Computed values

r2SCAN+rVV10 run on cubic BAs, substitutional Au impurity at the B site, sublattice concentration 1/27 finished: substitution energy = 3.63 eV